DFT results

Co₆AlGa (P4/mmm, #123), 1 + 1 superlattice by LDA => magnetization M 0.85 μB/atom
Sr₂Y₂Cu₂SeSTe₄ (Amm2, #38) by PBEsol => direction-averaged hole mass mh (harmonic mean) 0.310 m_e